Formula; Space group; System; Theory; Remark; Magnetic moment per atom [Bohr magnetons per atom]
Pd3Co4; R-3m, #166; -; r²SCAN; -; 1.24
Ga2AuAgSm; P4/nmm, #129; -; r²SCAN; -; 1.19
Ti2MnF9; P-3m1; -; HSE06; -; 0.50
NiMnYGe2; I-4m2, #119; -; r²SCAN; -; 0.78
CuMn4Te8; F-43m, #216; -; HSE03; -; 1.02
NiCo2Mn; P4/mmm, #123; -; r²SCAN; doubtful: it relaxed to a cell whose proportions differ from the given one's by over 8%; 1.95
LuMoO4; I41/amd; -; HSE06; -; 0.17
Co3RuMo2; R-3m, #166; -; PBEsol; -; 0.43
PtMn2; P-3m1, #164; pressure: 20 GPa; r²SCAN; -; 2.72
CsYMnCl6; P312; -; BLYP; -; 0.56
Ti3WO8; Immm, #71; -; OFR2; -; 0.15
FeMn2Si; I4/mmm, #139; -; MGGAC; -; 1.58
FeCs2Se2O6; R-3m, #166; -; LDA; -; 0.36
Ni5CuAg2Ru4; Cm, #8; Cm ordering, 44% unlike pairs; r²SCAN+rVV10; -; 0.93
FeCo2Ga4; I4/mmm; -1.2% biaxial strain in the (001) plane; r²SCAN; doubtful; 0.04
C4H14Cl2CoN2O6; P21/c; -; r²SCAN; -; 0.10